First-principles data

Task: estimate the r2SCAN with HSE06 band edges result for a Fe substitutional on Al in InAl7N8 (indium aluminum nitride) (Cm) (an ordered alloy, on the 2a site with 4 N neighbours at a mean 1.91 Å, with chemical potentials relative to the elements of -0.11 eV for Fe and -3.06 eV for Al) (remark: not checked against measurements).
Answer: formation energy E_f of the defect with charge +2 for a Fermi level at the top of the valence band -0.46 eV, formation energy E_f of the defect with charge +1 for a Fermi level at the top of the valence band -0.36 eV, formation energy E_f of the defect with charge 0 for a Fermi level at the top of the valence band 0.48 eV, formation energy E_f of the defect with charge -1 for a Fermi level at the top of the valence band 3.82 eV, formation energy E_f of the defect with charge -2 for a Fermi level at the top of the valence band 9.07 eV and energy of defect formation with the Fermi level at the gap centre 0.48 eV

Q: What does rev-vdW-DF2 give for Hacac/Rh(100) (Hacac: acetylacetone (enol))?
A: The shortest C-Rh distance (adsorbate C, surface Rh) is 2.10 Å, the shortest O-Rh distance (adsorbate O, surface Rh) is 2.09 Å, the r_max(C–C), adsorbate-internal bonds is 1.51 Å and the longest C-O bond length in the adsorbate is 1.41 Å.

Task: estimate the rev-vdW-DF2//r2SCAN+rVV10 result for the removal of one surface atom as Mo(g) on initially unpassivated molybdenum (211) surface with sulfur adsorbed to an areal density of 6.2 atoms/nm² (0.97 nm² cell) (remark: not checked against measurements; an upper bound; r2SCAN+rVV10's magnetism here may be an artefact).
Answer: removal energy at the easiest site found, with any ligands taken from the surface 7.12 eV

Q: What does LAK on r2SCAN geometries give for an O atom (bonded to 1 In and 2 Ga; 3.53 Å from the defect) at an O vacancy holding one H (charge +1; as H on metal; the missing O was bonded to 1 In and 2 Ga; nearest metals Ga at 1.8 Å, Ga at 1.9 Å, In at 2.1 Å, Ga at 3.0 Å and Ga at 3.3 Å) in amorphous InGaO_x (In/Ga = 1/2) (remark: such values missed their lab check; a learned potential made the glass)?
A: The ¹⁷O NMR quadrupolar coupling parameter C_Q is 4.93 MHz.

Task: estimate the r2SCAN+rVV10//rev-vdW-DF2 result for the reaction Ir(acac)(CO)2* + O* → Ir(CO)2* + CH3C(O)2CHC(CH3)O* on Ir(100) (acac: acetylacetonate) (remark: this method puts whole depositions too far uphill).
Answer: ΔE_r (each adsorbed species calculated separately) -0.33 eV

Q: What does HSE06 ΔSCF on r2SCAN geometries give for the nearest metal to an H on metal at an O vacancy holding two H (charge +2) in amorphous In-Ga-Zn oxide (In:Ga:Zn = 5:1:3) (remark: not checked against measurements; a learned potential made the glass; some sites include a lasting rearrangement of the glass)?
A: The 1-standard-deviation spread of the In 3d XPS chemical shift over the 5 sites at which that atom is indium is 0.30 eV.

Q: What does ωB97X-D3(BJ) give for the OAT transition state for RhH(PF3)3 + N2O giving RhH(O)(PF3)3 + N2 in the gas phase (singlet path)?
A: The modulus of the imaginary frequency ω‡ is 742 1/cm, the length of the additional Rh-N bond between the two reactants is 3.93 Å, the Rh-N Mayer bond order (extra bond between the reactants) is 0.12 and the q_Hirshfeld (first reactant fragment) is 0.14 e.

Q: What does r2SCAN give for an interstitial H atom complexed with a Na substitutional on Cu in cuprite (cuprous oxide) (charge +1, atom: Na with 4 O at 2.16 to 2.33 Å, 1 H at 2.21 Å and 2 Cu at 2.59 to 2.76 Å, part of the defect)?
A: The QTAIM atomic charge of Na in the ground state is 0.84 e.

Q: What does LAK on r2SCAN geometries give for an In atom (bonded to 5 O; 2.89 Å from the defect) at an O vacancy holding one H (charge +1; as H on metal; the missing O was bonded to 3 In and 1 Zn; nearest metals In at 2.3 Å, In at 2.4 Å, In at 2.4 Å, Zn at 2.7 Å and In at 2.9 Å) in amorphous InZnO_x (In/Zn = 2/1) (remark: such values missed their lab check, which had only other elements; a learned potential made the glass; the structure isn't a minimum in HSE06; includes a lasting rearrangement of the glass)?
A: The C_Q (e²qQ/h) of ¹¹⁵In is 170 MHz.

Q: What does r2SCAN molecular dynamics give for the As recoil in gallium arsenide (F-43m) (bonded to 4 Ga, 144-atom cell at 0 K, kicked about 3° off [110], 33° from pointing at a bonded neighbour, on a line that passes 0.2 Å from the As atom 4.0 Å ahead)?
A: The peak kinetic energy of the most energetic secondary recoil for a primary recoil of 18.8 eV is 4.8 eV.

Q: What does PBEsol on HSE06 geometries give for Pt on Si's site next to Sn on Si's site in diamond cubic Si (Fd-3m) (charge -1, spin 1/2, about C1 symmetry, nucleus: Si with 1 Pt at 2.31 Å and 3 Si at 2.33 to 2.37 Å, 2.31 Å from the atom with the most spin) (remark: not a gapped ground state in this method; sensitive to the k-mesh)?
A: The N↑ − N↓ in the atom's Voronoi cell is 0.072 electrons.

Task: estimate the r2SCAN-D4/SMD//B3LYP-D4 result for the SiH(OH)2-GeH3 + ClO⁻ reaction in aqueous solution (Si–Ge bond oxidation, SiGe cluster model) (3 further explicit waters, etchant at 1 mol/L, multistep oxidation) (remark: this method missed its lab check; the change with temperature is unreliable; only the oxidant's O transfer was searched, and its Cl transfer may be much faster; ωB97M-V's barriers for Ge and SiGe are far above those from measured etch rates).
Answer: log10 k (Eyring, per bond, k in s⁻¹, 80 °C, 1 M etchant) 6.9

Task: estimate the DD-PBE0 result for F_O in amorphous Ga-Zn oxide (Ga:Zn = 1:5) (Fermi level at the conduction band minimum, against ½F2 and ½O2) (remark: a learned potential made the glass; not checked against measurements).
Answer: formation energy spread (1σ) over sites at charge +1 0.36 eV

Q: What does r2SCAN molecular dynamics give for one impact of a neutral 25 eV Ne atom on restructured model of amorphous Si3N4 containing NH2 and NH (incident along the normal, on a line that passes 1.12 Å from N 4.2 Å below the top and 0.41 Å from Si 5.2 Å below the top, slab at 0 K) (remark: not checked against measurements; one trajectory, not a mean; a learned potential made the glass)?
A: The kinetic energy of the scattered Ne is 4.02 eV, the ratio of outgoing to incoming kinetic energy for scattered neon is 16.1 %, the angle between the outgoing direction of the reflected Ne and the surface normal is 40 ° and the lab-frame scattering angle of reflected Ne w.r.t. its incident direction is 140 °.

Q: What does binary-encounter-Bethe (BEB) theory on G0W0 levels//ωB97X-D3(BJ) give for gaseous SnClI (name: chloroiodotin) (remark: this method missed its lab check)?
A: The maximum total ionisation cross section by electron impact is 13.7 Å².

Task: estimate the HSE06 result for low-density amorphous InGaZnO4 (4.75 g/cm³) with one O atom replaced by F (mean over 3 sites with 1 In + 1 Ga around the defect's anion) (remark: a learned potential made the glass; not checked against measurements; a lower hop is often missed; one hop doesn't show how mobile it is).
Answer: lowest single-hop migration barrier of F, charge +1 1.36 eV

Task: estimate the DD-PBE0 on HSE06 geometries result for a native Si interstitial in 4H-silicon carbide (P63mc) (4H polytype, charge +1, spin 1/2, about C1 symmetry, nucleus: C with 5 Si at 1.84 to 2.05 Å, 2.02 Å from the atom with the most spin) (remark: this charge is never the stable one; probably depends on the cell's size; sensitive to the k-mesh).
Answer: ¹³C Fermi contact term a 64.4 MHz, axial component b of the carbon-13 hyperfine tensor (A∥ = a + 2b) -0.74 MHz and N↑ − N↓ in the atom's Voronoi cell 0.016 electrons

Q: What does PBEsol ΔSCF on r2SCAN+rVV10 geometries give for a Si atom (bonded to 3 C and Cl) of intact adsorbed SiMe3Cl on amorphous HfO2 with 6.7 F atoms/nm² (coverage 0.84 per nm²) (remark: not checked against measurements; one small patch, and a learned potential made the glass; the surface is metastable, as it has a lower form)?
A: The Si 2p3/2 XPS chemical shift vs. Si bonded to 3 C and one Cl in gas-phase TMCS is 0.23 eV.

Q: What does r2SCAN+rVV10//rev-vdW-DF2 give for NiHCl_ads → NiCl_ads + H_ads on aluminum-terminated NiAl(100) (remark: the same calculation in rev-vdW-DF2 missed its lab check)?
A: The intrinsic activation energy of the surface step, from the adsorbed reactant is 0.75 eV.

Task: estimate the rev-vdW-DF2 result for the band of the umbrella of CH3 bonded to O (3 modes per cell) at the reacting site before the step O-Hf(OMe)3* + H2O → O-Hf(OH)(OMe)2* + MeOH (earlier: Hf(OMe)4 monomer binds at O-H and loses OMe as MeOH) on α-cristobalite SiO2(101) with 4.9 single silanols per nm² (1.6 nm² cell) (remark: such values missed their lab check in r2SCAN+rVV10).
Answer: intensity-weighted mean harmonic frequency 1427 1/cm

Task: estimate the DD-PBE0 on HSE06 geometries result for an Y substitutional on Ge in alpha-quartz germanium dioxide (P3121) (charge 0, spin 1/2, about C1 symmetry, nucleus: O with 1 Ge at 1.70 Å and 1 Y at 2.08 Å, 2.87 Å from the atom with the most spin) (remark: a lower, rearranged state exists).
Answer: a_iso(¹⁷O) -9.33 MHz, ¹⁷O anisotropic HFCC A_aniso (A∥ = A_iso + 2A_aniso) -5.64 MHz, ¹⁷O C_Q -5.97 MHz and N↑ − N↓ in the atom's Voronoi cell 0.030 electrons

Task: estimate the r2SCAN with semicore states result for an O atom (bonded to 2 Ga and 1 Zn at 1.85 to 1.96 Å) in amorphous GaZnO_x (Ga/Zn = 1/1) (defect-free, quenched sample 8) (remark: such values missed their lab check; a learned potential made the glass).
Answer: ¹⁷O NMR quadrupolar coupling parameter C_Q 5.13 MHz

Task: estimate the HISS result for C_O with added H near the a-SiO2/a-InGaZnO4 interface (1.2 Å into the amorphous SiO2 from interface 1) (remark: one site in one model; includes a wider rearrangement of the stack; an unsure charge correction; its depth differs with its charge; the passivant doesn't stay bonded at the defect; not checked against measurements).
Answer: binding energy E_b referenced to an isolated H atom, positive for a bound state, for the Fermi level at the valence band maximum of amorphous InGaZnO4 5.53 eV

Task: estimate the r2SCAN-D4/SMD//B3LYP-D4 result for the aqueous cleavage of the Zr-O bond of Zr(OH)3-OZr(OH)3 (a cluster model of ZrO2) by HF (6 further explicit waters, etchant at 1 mol/L, an alternative to the lowest path found, a path on which the metal first binds the new group) (remark: this method missed its lab check; the vibrations don't confirm a saddle; the metal has fewer neighbors than in many solids, so may react far more easily than its film; the metal may hold too few waters; ωB97M-V's barriers on metals are below measured ones; forms with a further bridge, which can be much lower, were left out).
Answer: Gibbs free energy barrier at 25 °C (largest rise from the reactants or any preceding minimum) 40.5 kJ/mol

Task: estimate the PBEsol result for calcium-doped ZrO2 in the polar Pca2_1 phase, Ca on 6.25% of cation sites with compensating V_O on 3.12% of O sites ((001) film at +2% biaxial strain, one quasi-random Zr30Ca2O62 cell) (remark: not checked against measurements; the polar phase is strongly distorted).
Answer: mean optical dielectric constant 5.36

Q: What does r2SCAN give for cleavage fracture on a (0001) plane decorated with Hf_Ru substitutional defects in ruthenium (P63/mmc) (3.95 Hf per nm² or 1 per 4 primitive cells of the plane, neutral cell, cut between atomic planes 2.13 Å apart, with Hf on the relaxed surface after cleaving)?
A: The work function (of the face with Hf) is 4.6 eV.

Task: estimate the PBEsol on HSE06 geometries result for a Ni substitutional on Y in cubic yttrium oxide (charge -2, spin 1/2, on the Y site with 6 O at a mean 2.28 Å, about C1 symmetry, nucleus: Y with 6 O at 2.22 to 2.33 Å, 3.24 Å from the atom with the most spin).
Answer: N↑ − N↓ in the atom's Voronoi cell -0.009 electrons

Q: What does r2SCAN give for sodium chloride (Fm-3m) (in tension along [110], other stresses relaxed) (remark: past the first instability in r2SCAN)?
A: The length of the most stretched Na–Cl bond at 28.7% tensile strain is 3.180 Å, the length of the most stretched Na–Cl bond at 30% tensile strain is 3.201 Å, the length of the most stretched Na–Cl bond at 32.5% tensile strain is 3.245 Å, the length of the most stretched Na–Cl bond at 35% tensile strain is 3.289 Å and the length of the most stretched Na–Cl bond at 37.5% tensile strain is 3.334 Å.

Task: estimate the LDA result for wurtzite AlN with Be on 8.33% of the cation sites and Sn on 8.33% of the cation sites (stress-free, one quasi-random Al40Be4Sn4N48 cell, uniform polarization reversal through the layered hexagonal structure) (remark: the same calculation in r2SCAN+rVV10 missed its lab check; real films switch at far lower fields).
Answer: E_c (intrinsic, max. path slope, forward) 24.5 MV/cm and intrinsic coercive field for backward switching, from the steepest slope of the energy path 25.6 MV/cm

Q: What does r2SCAN ΔSCF give for a P substitutional on S complexed with a Cl substitutional on S in molybdenite (molybdenum disulfide) (P63/mmc) (2H polytype, at the measured lattice, charge 0, atom: P with 3 Mo at 2.43 Å, part of the defect) (remark: such values missed their lab check, which had only other elements)?
A: The P 2p core-level binding energy shift relative to substitutional P on the S site in charge state -1 is 0.47 eV, the initial-state contribution to the P 2p core-level shift relative to substitutional P on the S site in charge state -1 is 0.46 eV and the final-state screening term in ΔE_B(P 2p) relative to P_S(q = -1) is 0.01 eV.

Q: What does harmonic transition-state theory on r2SCAN+rVV10//rev-vdW-DF2 give for the elementary step CCHCHCO* + * → CCHCHC* + O* on Pt(111) (remark: the same calculation in rev-vdW-DF2 missed its lab check on barriers)?
A: The log10 k_f(200 °C) in s⁻¹ is -13.1, the log10 k_f(300 °C) in s⁻¹ is -8.6, the log10 k_f(400 °C) in s⁻¹ is -5.5 and the log10 of the backward rate constant in site⁻¹ s⁻¹ at 300 °C and unit coverages is -4.1.

Task: estimate the HSE06-D3(BJ)//r2SCAN+rVV10 result for the etch step H2O2(g) → H2O (near the surface, with no covalent bond to it) + O (on the site's neighbour Ge and a further Ge), with the surface's Ge-Ge parted (the first reaction of H2O2 near the Si-Ge back bond of (*Ge)(*GeH)(*Si)SiH) on dimerized Si0.5Ge0.5(100)-(2×1) with all dimer atoms singly capped by hydrogen (near the site: one Ge that starts bonded to Si at 2.40, Ge at 2.43, Ge at 2.45 and Ge at 2.45 Å, 1.22 nm² cell) (remark: its k-points omit Γ, so the gap may be too wide; one random arrangement of the alloy).
Answer: calculated E_g of the thin slab before reaction, surface states included 2.07 eV, E_HOMO − E_vac of the slab before reaction -5.26 eV, E_LUMO (slab, before reaction, vs. vacuum) -3.19 eV and calculated electronic band gap of the thin slab in the transition structure, with surface states included 0.76 eV